## monoclinic Lu2Si2O7 (space group C2/m, no. 12)
PBEsol results
mean distance from Lu to its 6 nearest neighbours: 2.216 Å

## monoclinic Rb2Mg8YLuSb8 (space group C2/m, no. 12)
PBEsol results
mean distance from Lu to its 6 nearest neighbours: 3.180 Å
mean distance from Y to its 6 nearest neighbours: 3.206 Å

## YLuSi2O7 (space group C2)
PBEsol results
mean distance from Lu to its 6 nearest neighbours: 2.213 Å
mean distance from Y to its 6 nearest neighbours: 2.262 Å

## LuSc5Ta2O14 (space group C2)
PBEsol results
mean distance from Lu to its 6 nearest neighbours: 2.323 Å
mean distance from Sc to its 6 nearest neighbours: 2.168 Å